Computed values

r2SCAN meta-GGA run on Co3B (space group I-4) finished: modulus of elasticity in shear = 105 GPa, tensile modulus = 275 GPa; vs measured: Co3B (amorphous): Young's modulus = 176.5 GPa (293 K)
r2SCAN+U run on BaCr2O4 (space group Pmmn) finished: modulus of elasticity in shear = 51 GPa, tensile modulus = 135 GPa
r2SCAN+rVV10 run on LiSn2Te3 (space group Immm) finished: modulus of elasticity in shear = 21 GPa, tensile modulus = 53 GPa
r2SCAN+rVV10 run on Mg4Al3 (space group P6/mmm) finished: modulus of elasticity in shear = 24 GPa, tensile modulus = 64 GPa
r2SCAN meta-GGA run on Sr3Cd11 (space group Immm) finished: modulus of elasticity in shear = 18 GPa, tensile modulus = 48 GPa
r2SCAN+rVV10 run on Zn2BeO3 (space group Cmc21) finished: modulus of elasticity in shear = 68 GPa, tensile modulus = 181 GPa
r2SCAN meta-GGA run on Cd3BeS4 (space group P-43m) finished: modulus of elasticity in shear = 24 GPa, tensile modulus = 65 GPa
r2SCAN meta-GGA run on TmCo2Ga3 (space group Cmcm) finished: modulus of elasticity in shear = 55 GPa, tensile modulus = 142 GPa
r2SCAN meta-GGA run on Gd3AlO6 (space group Cmc21) finished: modulus of elasticity in shear = 65 GPa, tensile modulus = 170 GPa
r2SCAN+rVV10 run on Cu2ZnGeTe2S2 (space group C2) finished: modulus of elasticity in shear = 31 GPa, tensile modulus = 81 GPa
r2SCAN meta-GGA run on BaPtIn6 (space group P4/mmm) finished: modulus of elasticity in shear = 27 GPa, tensile modulus = 69 GPa
r2SCAN meta-GGA run on HfVGe (space group I4/mmm) finished: modulus of elasticity in shear = 88 GPa, tensile modulus = 219 GPa
r2SCAN meta-GGA run on HgWO4 (space group P2/c) finished: modulus of elasticity in shear = 18 GPa, tensile modulus = 50 GPa
r2SCAN meta-GGA run on Sr3Al2P4 (space group C2/c) finished: modulus of elasticity in shear = 33 GPa, tensile modulus = 83 GPa
r2SCAN+U run on Ba2Co(SeO3)3 (space group P-1) finished: modulus of elasticity in shear = 20 GPa, tensile modulus = 51 GPa
r2SCAN+U run on BiNiIO6 (space group P-31c) finished: modulus of elasticity in shear = 63 GPa, tensile modulus = 165 GPa